{"formula": "Co", "sg": "Fm-3m", "case": "interstitial-interstitial N–O complex, 108-site supercell, 3.65 Å apart, sharing 1 host neighbour, N beside 6 Co, O beside 6 Co", "xc": "PBEsol on rescaled r2SCAN geometries", "remark": "not checked against measurements", "binding energy (positive for attraction) [eV]": -0.110}
{"formula": "Mo", "sg": "Im-3m", "case": "interstitial-interstitial C–O complex, 108-site supercell, 2.64 Å apart, sharing 2 host neighbours, C beside 6 Mo, O beside 4 Mo", "xc": "RPBE on rescaled r2SCAN geometries", "remark": "not checked against measurements; the interaction reaches far, so further shells and periodic images may matter", "binding energy (positive for attraction) [eV]": 0.388}
{"formula": "NiSi", "sg": "Pnma", "case": "Ge–O complex, with Ge substituting for Si and O sitting off-center in the Ni vacancy,, MnP type structure, 96-site supercell, 2.86 Å apart, on lattice sites 2.39 Å apart, sharing no host neighbours, O beside 3 Si", "xc": "RPBE on rescaled r2SCAN geometries", "remark": "not checked against measurements; may include binding to the vacancy beside O", "binding energy (positive for attraction) [eV]": 0.181}
{"formula": "Ru", "sg": "P63/mmc", "case": "defect pair of interstitial nitrogen and off-center chlorine substituting for ruthenium, 96-site supercell, 3.52 Å apart, sharing no host neighbours, Cl beside 3 Ru, N beside 6 Ru", "xc": "r2SCAN", "remark": "not checked against measurements; may include binding to the vacancy beside Cl; the interaction reaches far, so further shells and periodic images may matter", "binding energy (positive for attraction) [eV]": 0.307}
{"formula": "Cu", "sg": "Fm-3m", "case": "Mn-S complex formed by replacing two Cu atoms with one Mn and one S, 108-site supercell", "xc": "RPBE on rescaled r2SCAN geometries", "remark": "the same calculation in r2SCAN missed its lab check on indium's pairs in Cu and Ag", "maximum binding energy among the configurations examined (attraction positive) [eV]": 0.114}
{"formula": "Al", "sg": "Fm-3m", "case": "Ru-H pair (Ru on Al's site and interstitial H), 108-site supercell, 1.72 Å apart, sharing no host neighbours, H beside 3 Al", "xc": "RPBE on rescaled r2SCAN geometries", "remark": "not checked against measurements", "binding energy (positive for attraction) [eV]": -0.028}
{"formula": "NiAl", "sg": "Pm-3m", "case": "H-O pair, with H interstitial and O substituting off-center for Ni,, CsCl type structure, 108-site supercell, 2.43 Å apart, sharing no host neighbours, H beside 1 Ni, O beside 4 Al and 1 Ni", "xc": "r2SCAN", "remark": "not checked against measurements; the lone H has another site of nearly the same energy; may include binding to the vacancy beside O", "binding energy (positive for attraction) [eV]": 0.407}